| crystal | space group | case | method | mean nearest-neighbour distance [Å] | film thickness (nucleus to nucleus) [Å] | shortest nearest-neighbor distance [Å] |
|---|---|---|---|---|---|---|
| ZrWC2 | P-6m2 | (11-20) surface, 9.3 Å film | DFT (PBEsol) | 2.134 | 7.966 | 2.023 |